At the r²SCAN level, YIn$_{2}$N$_{3}$ (Cmc2$_{1}$) shows a shear modulus μ of 41 GPa and a Young's modulus of 112 GPa. According to r²SCAN, Ru$_{2}$B (111) (P4$_{2}$/mnm) has a work function of 5.07 eV.